DFT results

crystal, symmetry, theory, result
HfTaGa₆, #123, r2SCAN meta-GGA, imaginary dielectric function ε2 (interband only) at 0.5 eV 26; imaginary dielectric function ε2 (interband only) at 0.75 eV 24; imaginary dielectric function ε2 (interband only) at 1 eV 19; imaginary dielectric function ε2 (interband only) at 1.25 eV 21; imaginary dielectric function ε2 (interband only) at 1.5 eV 22; imaginary dielectric function ε2 (interband only) at 2 eV 23
Sr₂NiCuSn₄, #38, r2SCAN meta-GGA, imaginary dielectric function ε2 (interband only) at 3 eV 12; imaginary dielectric function ε2 (interband only) at 5 eV 6.3